DFT results

Crystal & Symmetry & Case & Method & Remark & Result \\
\hline
gas-phase dissociative electron attachment e⁻ + Co(CO)(NO)(PMe3) → Co(CO)(PMe3) + NO⁻ & - & - & B2GP-PLYP-D3(BJ)//ωB97X-D3(BJ) & not checked against measurements; spin-contaminated; an electronic state is unsure & thermodynamic threshold energy at 0 K 2.33 eV \\
B4 C1 & Cm & Pd interstitial (Pd_i) & DD-RSH-CAM & a lower state may be missing; less sure for a partly filled d or f shell; this method missed its lab check & donor level (+/0) above E_v 0.79 eV; donor level (+/0) below E_c 3.23 eV; transition level (0/2-) above E_v 3.43 eV; transition level (0/2-) below E_c 0.58 eV \\
cubic BN (F-43m) with a 1.56% Zn fraction on the B sublattice (1.3×10²¹ cm⁻³) & - & regularly spaced neutral dopants, constrained to the pristine r2SCAN cell, no SO coupling & HSE06 on r²SCAN geometries & not checked against measurements; unreliable, as the coarse k-mesh may polarize the carriers falsely; its carriers are neither clearly free nor bound & net magnetic moment per dopant 1 Bohr magnetons; on-site magnetic moment of zinc 0.11 Bohr magnetons; spin magnetic moment on the atoms coordinating Zn 0.40 Bohr magnetons \\
amorphous InGaZnO_x (In/Ga/Zn molar ratio 2/1/1) & - & In atom (neighbours O at 2.11, 2.18, 2.20, 2.21, 2.25 and 2.64 Å; nearest metal Zn at 3.24 Å; 3.97 Å from the defect) at an O vacancy with one H 2.3 Å away (charge 0; as H on metal; the missing O was bonded to 4 In; the metals nearest to the vacant site are In at 1.9 Å, In at 2.3 Å, In at 2.6 Å, In at 2.8 Å and In at 3.5 Å) & HSE06 on r²SCAN geometries & not checked against measurements; a learned potential made the glass; this method's Ga and In couplings were 30 to 70% too small in two measured radicals; the isotropic part lacks core polarization; this form is never the stable one in HSE06 & a_iso(¹¹⁵In) 58.3 MHz; weakest principal hyperfine coupling to the indium-115 nucleus 57.2 MHz; principal value of A(¹¹⁵In) with the second-largest magnitude 57.4 MHz; principal value of A(¹¹⁵In) with the largest magnitude 60.3 MHz \\
antipolar Pbca-HfO2 with 6.25% of the host cations replaced by lanthanum and 6.25% by vanadium & - & fully relaxed Hf28La2V2O64 supercell, one special quasi-random structure & r²SCAN+rVV10 & not checked against measurements & smallest pseudocubic lattice constant 5.017 Å; median of the three pseudocubic lattice parameters 5.074 Å; longest pseudocubic lattice parameter 5.231 Å \\
4H-SiC & P6_3mc & Al-for-C substitution (Al_C), 4H polytype, Al on the hexagonal C site and relaxed off it, resembling an interstitial next to a vacancy, q = +3, 2 unpaired electrons, carrier scattering excluded, averaged over directions & HSE06 (partly with r²SCAN force constants) + T-matrix and Boltzmann transport & the same calculation in r2SCAN missed its lab check on dopants that give free carriers; the defect's scattering is probably a little low; leaves out scattering by the defect's spin or reorientation; from a small supercell, whose images affect the defect strongly & defect concentration for a 10% reduction in lattice thermal conductivity at 300 K 1.7e+18 cm⁻³; defect concentration for a 50% reduction in lattice thermal conductivity at 300 K 3.5e+19 cm⁻³ \\
Mg_2 cluster on the clean AlN(10-10) surface & - & lowest in energy among the flat-lying isomers & r²SCAN+rVV10 & the program warned about an electronic state & minimum intra-cluster Mg-Mg bond length 3.75 Å; minimum distance to surface N atoms 2.13 Å; overall charge state of the cluster from Bader charge analysis 2.71 e; μ_spin(cluster), Hirshfeld 0.3 Bohr magnetons; cluster adhesion energy referenced to the unrelaxed gas-phase cluster in its supported shape (positive means bound) 3.14 eV \\
(101)-oriented alpha-cristobalite SiO2 with 4.9 Q3 Si-OH surface sites per nm² & - & band of the Si-O stretch of OH bonded to Si (2 modes per cell) at the reacting site after the step O-MoCl4* + H2O → O-MoCl3(OH)* + HCl (earlier: MoCl5 binds at O-H and loses Cl as HCl), computational cell 1.6 nm² in area & rev-vdW-DF2 & not checked against measurements; the product may have lower forms & out-of-plane IR intensity per cell 35 km/mol \\
MgZnSe2 & P-4m2 & interstitial Pt, an ordered alloy, with the pure elements as reservoirs & HSE06 & a lower state may be missing; a hybrid suits this metal reservoir poorly; not checked against measurements & formation energy ΔE_f with the Fermi level at the center of the bandgap 1.49 eV; most stable charge state with the Fermi level at midgap 0.00 e; defect formation energy at the valence band maximum (q = +2) 0.28 eV; defect formation energy at the valence band maximum (q = +1) 0.80 eV; defect formation energy at the valence band maximum (q = 0) 1.49 eV \\
CH3 adsorbed on the Al/Ru-terminated RuAl(110) surface & - & - & detailed balance with unit sticking on r²SCAN+rVV10//rev-vdW-DF2 & the same calculation in rev-vdW-DF2 missed its lab check on binding energies; the slab's lower magnetic state isn't used & log10(k_d/s⁻¹) for desorption at 200 °C -5.8; log10(k_d/s⁻¹) for desorption at 300 °C -1.9; log10(k_d/s⁻¹) for desorption at 400 °C 0.8 \\
amorphous In-Ga-O with In:Ga = 3:1 & - & In atom (bonded to 5 O; 2.85 Å from the defect) at an O vacancy with one H 2.6 Å away (charge -1; as H on metal; the missing O was bonded to 3 In; the metals nearest to the vacant site are In at 1.6 Å, In at 2.2 Å, In at 2.5 Å, In at 2.8 Å and Ga at 3.0 Å) & r2SCAN & such values missed their lab check, which had only other elements; a learned potential made the glass; it may ionize in a larger cell; metals trap two of the electrons, and in HSE06 such forms are almost never as stable as charge +1; the sign means little, as η is near 1 & indium-115 quadrupolar coupling C_Q -187 MHz; electric field gradient asymmetry parameter 0.94 \\
hydroxylated α-Al2O3(0001) with a bridging OH density of 15.3 nm⁻² & - & band of the O-H stretch of hydrogen-bonded OH bonded to two Al (the 3rd highest in wavenumber of 4 such; one mode per cell) at the reacting site after the step O-H* + (O)2HfCl2* → (O)3HfCl* + HCl (earlier: HfCl4 binds at O-H and loses Cl as HCl, then the grafted group loses Cl as HCl to another O-H), computational cell 1.4 nm² in area & PBEsol & the product may have lower forms & bond length averaged over the stretching bonds 0.978 Å \\
diamond cubic Si & Fd-3m & F–Se defect pair (F_i–Se_Si), charge 0, spin 1/2, about Cs symmetry, nucleus: Si with 1 F at 1.62 Å and 3 Si at 2.32 to 2.33 Å, 4.44 Å from the atom with the most spin & HSE06 & probably depends on the cell's size; sensitive to the k-mesh; the isotropic part lacks core polarization & smallest-magnitude principal value of the ²⁹Si hyperfine tensor -14.9 MHz; ²⁹Si hyperfine parameter A_2 (principal values ordered by magnitude) -14.9 MHz; largest-magnitude principal value of the ²⁹Si hyperfine tensor -18.8 MHz \\
Ge dangling bond (backed by two Si and one Ge) with added OH near the interface of SiO2 on relaxed Si0.75Ge0.25(001) & - & in the Si0.75Ge0.25, 0.9 Å away from interface 1 & HISS & one site in one model; one charge is only metastable; a lower structure may be missing; the passivant also bonds to other atoms; its rebonding leaves an atom further out short of a bond; the same calculation in HSE06 missed its lab check & +2/+1 trap level above the Si0.75Ge0.25 valence band edge -0.09 eV; +2/0 trap level above the Si0.75Ge0.25 valence band edge -0.16 eV; +1/0 trap level above the Si0.75Ge0.25 valence band edge -0.24 eV \\
wurtzite BeO & P6_3mc & vacancy on the Be sublattice (V_Be), charge -2, atom: Be with 4 O at 1.55 to 1.69 Å, 2.6 Å from the defect & r²SCAN ΔSCF & such values missed their lab check, which had only other elements; functionals differ on Be's initial-state shifts & initial-state Be 1s binding-energy shift with respect to the pristine crystal -1.59 eV; final-state term of the Be 1s CLS (referenced to the defect-free bulk) 0.00 eV \\
Ge segregated at the Σ3 (112)[1-10] symmetric tilt grain boundary in fcc Rh & - & areal solute density 1/0.71 nm⁻² & PBEsol & only its sign in r2SCAN was checked against measurements & change in ideal work of separation per segregant atom, Rice-Wang thermodynamic model, segregant remaining at its as-fractured site (negative if embrittling) -0.65 eV \\
amorphous In-Ga-O with In:Ga = 1:5 & - & O atom (bonded to 3 Ga; 2.97 Å from the defect) at interstitial H (charge +1; as a hydroxyl; nearest metals Ga at 2.3 Å, Ga at 2.5 Å, Ga at 2.6 Å, Ga at 2.7 Å and Ga at 2.9 Å) & HSE06 on r²SCAN geometries & such values missed their lab check; a learned potential made the glass & C_Q(¹⁷O) 6.22 MHz \\
H adsorbed on clean Nb(110), coverage 19.6 nm⁻² & - & periodic surface cell, 0.92 nm² in area & r²SCAN+rVV10 & from a provisional projection & ICOHP_avg,before of retained Nb–Nb back bonds for surface Nb that ends up bonded to 1 added H -1.89 eV; mean ICOHP per intact Nb–Nb back bond in the modified surface, surface Nb carrying 1 added H -1.77 eV \\
epi-Si0.5Ge0.5 on (001) Si with no strain relaxation & - & Ge vacancy (charge -1; spin moment 1 μB; 2.1 Å into the Si0.5Ge0.5 from the interface; nearest its centre are Si at 1.9 Å, Si at 1.9 Å and Ge at 2.1 Å) in a stack & PBEsol on HSE06 geometries & atoms' shifts narrowly missed their lab check; one small model of the interface & initial-state Si 2p BE shift due to the defect for the atom with the lower of 2 distinct values 1.9 Å from its center 0.21 eV; defect-induced initial-state Si 2p binding-energy shift for one atom 1.9 Å from the defect center (higher-valued of 2 site types at that distance) 0.27 eV; defect-induced Ge 2p core-level binding energy shift (initial-state approximation, mean of 2 atoms at 2.1 Å from the defect centre) -0.53 eV; initial-state Si 2p binding energy shift due to the defect, for a single atom 3.5 Å from the defect centre 0.13 eV; initial-state Ge 2p binding energy shift due to the defect, for a single atom 3.5 Å from the defect centre -0.09 eV; initial-state Si 2p binding energy shift due to the defect, for a single atom 3.7 Å from the defect centre -0.13 eV \\
CH2CH2I adsorbed on the Mo(110) surface precovered with 5.3 × 10^14 I atoms/cm² & - & slab area 1.12 × 10⁻¹⁴ cm² per cell & RPBE//rev-vdW-DF2 & the same calculation in rev-vdW-DF2 missed its lab check on clean surfaces; the layer rearranges into a higher form than its reference, and a lower one may exist; an adsorbed state may be short-lived & adsorption energy difference from the bare surface (positive if weaker) 1.00 eV \\
monoclinic HfO2 & P21/c & Si on Hf's site next to interstitial Cu, charge +2, spin 1/2, about C1 symmetry, nucleus: O with 1 Si at 1.84 Å, 1 Cu at 1.91 Å and 2 Hf at 2.40 to 2.42 Å, 1.91 Å from the atom with the most spin & r²SCAN on HSE06 geometries & - & ¹⁷O nuclear quadrupole coupling e²Qq/h 5.05 MHz; ∫(ρ↑ − ρ↓) dV over the atom's Voronoi cell 0.116 electrons \\
alpha-quartz GeO2 & - & Al–Al defect pair (Al_Ge–Al_Ge), charge -1, spin 1/2, about C1 symmetry, nucleus: O with 2 Al at 1.83 to 1.84 Å, with the most spin & PBEsol on HSE06 geometries & - & ¹⁷O hyperfine coupling (A_xx + A_yy + A_zz)/3 -23.8 MHz; ¹⁷O anisotropic HFCC A_aniso (A∥ = A_iso + 2A_aniso) -100 MHz; ¹⁷O nuclear quadrupole coupling e²Qq/h -11.1 MHz; ∫(ρ↑ − ρ↓) dV over the atom's Voronoi cell 0.689 electrons \\
surface formed by adsorbing HBr on bare MgO(100) at an areal density of 11.4 nm⁻² & - & periodic surface cell, 1.41 nm² in area & r²SCAN+rVV10 & a rebuilt layer, which a real surface needn't reach & surface-modification-induced change in vacuum level relative to the electrostatic potential at the slab center 3.09 eV \\
amorphous In-Zn oxide (In:Zn = 1:2) & - & Zn atom (bonded to 4 O at 1.90 to 2.16 Å), defect-free, quenched sample 6 & r2SCAN & such values missed their lab check; a learned potential made the glass & QCC C_Q for Zn-67 -30.0 MHz; electric field gradient asymmetry parameter 0.67 \\